Crystal	Case	Functional	Remark	Result
amorphous multicomponent oxide with In, Ga and Zn cations in a mole ratio of 5:1:6	Zn atom (bonded to 5 O; to 4 O without the defect; 3.39 Å from the defect) at interstitial H (charge +1; as a hydroxyl; nearest metals Zn at 2.5 Å, In at 2.6 Å, In at 2.7 Å, In at 3.1 Å and Ga at 3.2 Å)	LAK on r²SCAN geometries	such values missed their lab check; a learned potential made the glass	QCC C_Q for Zn-67 13.7 MHz
low-density a-InGaZnO4 (ρ = 5.24 g/cm³)	Zn atom (bonded to 4 O; 3.14 Å from the defect) at an O vacancy holding one H (charge -1; as H on metal; the missing O was bonded to 2 In and 2 Zn; nearest metals In at 1.7 Å, Zn at 1.8 Å, In at 2.1 Å, Zn at 2.3 Å and Ga at 3.4 Å)	HSE06 on r²SCAN geometries	such values missed their lab check; a learned potential made the glass; it may ionize in a larger cell; metals trap two of the electrons, and in HSE06 such forms are almost never as stable as charge +1	QCC C_Q for Zn-67 -24.9 MHz
amorphous multicomponent oxide with In, Ga and Zn cations in a mole ratio of 4:2:3	Zn atom (bonded to 4 O; 3.95 Å from the defect) at an O vacancy holding two H (charge 0; as two H on metals; the missing O was bonded to 2 In and 2 Ga; nearest metals Ga at 1.7 Å, Ga at 2.2 Å, In at 2.4 Å, In at 2.4 Å and Zn at 3.6 Å)	HSE06 on r²SCAN geometries	such values missed their lab check; a learned potential made the glass	QCC C_Q for Zn-67 26.4 MHz
amorphous In-Ga-Zn oxide (In:Ga:Zn = 1:1:4)	Zn atom (bonded to 4 O; 2.43 Å from the defect) at an O vacancy holding one H (charge -1; as H on metal; the missing O was bonded to 1 In, 1 Ga and 2 Zn; nearest metals Zn at 1.6 Å, In at 1.6 Å, Zn at 2.1 Å, Zn at 2.4 Å and Ga at 2.9 Å)	r²SCAN	such values missed their lab check; a learned potential made the glass; it may ionize in a larger cell; metals trap two of the electrons, and in HSE06 such forms are almost never as stable as charge +1	QCC C_Q for Zn-67 31.5 MHz; asymmetry ηQ of the quadrupole coupling tensor 0.55
a-Ga-Zn-O (cation ratio Ga:Zn = 1:2)	Zn atom (bonded to 4 O at 1.90 to 2.25 Å), quenched, defect-free, sample ID 2	r²SCAN	such values missed their lab check; a learned potential made the glass	QCC C_Q for Zn-67 -26.2 MHz; asymmetry ηQ of the quadrupole coupling tensor 0.87
amorphous In-Ga-Zn oxide (In:Ga:Zn = 1:3:6)	Zn atom (bonded to 4 O; 3.03 Å from the defect) at interstitial H (charge -1; as H on metal; nearest metals Zn at 1.6 Å, Ga at 2.4 Å, Zn at 2.8 Å, Zn at 2.9 Å and Zn at 3.0 Å)	HSE06 on r²SCAN geometries	such values missed their lab check; a learned potential made the glass; usually not the lowest form at this charge	QCC C_Q for Zn-67 46.0 MHz
amorphous In-Ga-Zn oxide (In:Ga:Zn = 1:2:1)	Zn atom (bonded to 4 O; 3.75 Å from the defect) at an O vacancy holding one H (charge -1; as H on metal; the missing O was bonded to 1 In, 1 Ga and 1 Zn; nearest metals Ga at 1.7 Å, In at 2.1 Å, Zn at 2.5 Å, Ga at 2.9 Å and Ga at 3.1 Å)	HSE06 on r²SCAN geometries	such values missed their lab check; a learned potential made the glass; it may ionize in a larger cell; metals trap two of the electrons, and in HSE06 such forms are almost never as stable as charge +1	QCC C_Q for Zn-67 24.9 MHz
amorphous multicomponent oxide with In, Ga and Zn cations in a mole ratio of 1:1:2	Zn atom (bonded to 4 O at 1.90 to 2.14 Å), quenched, defect-free, sample ID 6	r²SCAN with semicore states	such values missed their lab check; a learned potential made the glass	QCC C_Q for Zn-67 36.6 MHz
a-Ga-Zn-O (cation ratio Ga:Zn = 2:1)	Zn atom (bonded to 4 O at 1.87 to 2.08 Å), quenched, defect-free, sample ID 2	HSE06 on r²SCAN geometries	such values missed their lab check; a learned potential made the glass	QCC C_Q for Zn-67 25.9 MHz
amorphous In-Zn oxide (In:Zn = 1:3)	Zn atom (bonded to 4 O at 1.92 to 2.15 Å), defect-free, quenched sample 3	r²SCAN	such values missed their lab check; a learned potential made the glass	QCC C_Q for Zn-67 -25.1 MHz; asymmetry ηQ of the quadrupole coupling tensor 0.67
amorphous multicomponent oxide with In, Ga and Zn cations in a mole ratio of 4:1:1	Zn atom (bonded to 4 O; 2.83 Å from the defect) at interstitial H (charge -1; as H on metal; nearest metals In at 1.8 Å, In at 2.1 Å, Zn at 2.2 Å, Zn at 2.8 Å and Ga at 3.0 Å)	LAK on r²SCAN geometries	such values missed their lab check; a learned potential made the glass; the structure isn't a minimum in HSE06; usually not the lowest form at this charge	QCC C_Q for Zn-67 23.9 MHz
amorphous multicomponent oxide with In, Ga and Zn cations in a mole ratio of 3:1:1	Zn atom (bonded to 4 O; 1.84 Å from the defect) at an O vacancy (charge 0; the missing O was bonded to 2 In and 1 Zn; nearest metals In at 1.7 Å, Zn at 1.8 Å, In at 1.9 Å, In at 3.3 Å and Zn at 3.3 Å)	HSE06 on r²SCAN geometries	such values missed their lab check; a learned potential made the glass; it may ionize in a larger cell; includes a lasting rearrangement of the glass	QCC C_Q for Zn-67 24.1 MHz
amorphous In-Ga-Zn oxide (In:Ga:Zn = 2:2:1)	Zn atom (bonded to 4 O at 1.86 to 2.19 Å), defect-free, quenched sample 1	r²SCAN with semicore states	such values missed their lab check; a learned potential made the glass	QCC C_Q for Zn-67 38.5 MHz
amorphous multicomponent oxide with In, Ga and Zn cations in a mole ratio of 2:1:2	Zn atom (bonded to 3 O and 1 H; to 4 O without the defect; 1.72 Å from the defect) at an O vacancy holding one H (charge +1; as H on metal; the missing O was bonded to 1 In, 1 Ga and 1 Zn; nearest metals Ga at 1.6 Å, Zn at 2.0 Å, In at 2.4 Å, Zn at 3.5 Å and Zn at 3.7 Å)	r²SCAN	such values missed their lab check; a learned potential made the glass	QCC C_Q for Zn-67 -22.0 MHz; asymmetry ηQ of the quadrupole coupling tensor 0.72
a-In-Zn-O (cation ratio In:Zn = 1:5)	Zn atom (bonded to 4 O; 3.69 Å from the defect) at an O vacancy holding two H (charge +2; as one H on metal and a hydroxyl; the missing O was bonded to 3 In; nearest metals In at 2.1 Å, In at 2.2 Å, In at 2.9 Å, Zn at 3.5 Å and In at 3.6 Å)	r²SCAN	such values missed their lab check; a learned potential made the glass	QCC C_Q for Zn-67 -17.8 MHz; asymmetry ηQ of the quadrupole coupling tensor 0.52
amorphous Ga-Zn oxide (Ga:Zn = 1:5)	Zn atom (bonded to 4 O; 2.50 Å from the defect) at interstitial H (charge -1; as a hydroxyl; nearest metals Ga at 2.4 Å, Zn at 2.5 Å, Zn at 2.5 Å, Zn at 2.6 Å and Zn at 3.0 Å)	HSE06 on r²SCAN geometries	such values missed their lab check; a learned potential made the glass; it may ionize in a larger cell; metals trap two of the electrons, and in HSE06 such forms are almost never as stable as charge +1; includes a lasting rearrangement of the glass	QCC C_Q for Zn-67 -15.8 MHz
amorphous multicomponent oxide with In, Ga and Zn cations in a mole ratio of 2:1:1	Zn atom (bonded to 4 O at 1.88 to 2.24 Å), quenched, defect-free, sample ID 6	r²SCAN	such values missed their lab check; a learned potential made the glass	QCC C_Q for Zn-67 36.0 MHz; asymmetry ηQ of the quadrupole coupling tensor 0.53
amorphous multicomponent oxide with In, Ga and Zn cations in a mole ratio of 3:1:2	Zn atom (bonded to 4 O at 1.92 to 2.12 Å), quenched, defect-free, sample ID 7	LAK on r²SCAN geometries	such values missed their lab check; a learned potential made the glass	QCC C_Q for Zn-67 -28.2 MHz